Calculated properties

Formula & Symmetry & Case & Functional & Remark & Result \\
\hline
ordered Ta0.5Nb0.5W0.5Mo0.5 & P4mm, tetragonal & (110) face, t_film = 11.3 Å & hybrid DFT (HSE06) & - & DOS within ~0.2 eV of EF 0.661 states/eV per atom \\
Sc2FeC2 & C2/m & (001) surface, 10.8 Å film & hybrid DFT (HSE06) & - & DOS within ~0.2 eV of EF 0.286 states/eV per atom; spin polarization near EF 0.97 %; largest single-site spin moment (m_max) 2.322 μ_B \\
LaSc2Ga4 & Immm & - & DFT-PBEsol & - & DOS within ~0.2 eV of EF 0.664 states/eV per atom \\
LaPt4CuGa2 intermetallic & R-3m, rhombohedral & (11-20) face, t_film = 4.2 Å & DFT (r2SCAN) & doubtful & DOS within ~0.2 eV of EF 0.472 states/eV per atom \\
Hf4GeC2Bi & P-6m2, hexagonal & - & AM05 & - & DOS within ~0.2 eV of EF 0.412 states/eV per atom \\
neptunium palladium silicide NpPd2Si2 & I4/mmm, tetragonal & (100) face, t_film = 4.0 Å & DFT-PBEsol & not the ground state & DOS within ~0.2 eV of EF 1.837 states/eV per atom; spin polarization near EF 63.91 %; largest single-site spin moment (m_max) 3.654 μ_B \\
lanthanum iron iridium silicide LaFeIrSi2 & I-4m2, tetragonal & (100) face, t_film = 12.2 Å & BLYP & doubtful & DOS within ~0.2 eV of EF 0.680 states/eV per atom; spin polarization near EF -19.63 %; largest single-site spin moment (m_max) 2.079 μ_B \\
ordered Ta1.5Nb0.5Mn & - & (110)-cut slab, ~9 Å thick ({110} of the parent cubic lattice), outermost Mn replaced by Co & DFT (r2SCAN) & - & DOS within ~0.2 eV of EF 0.817 states/eV per atom \\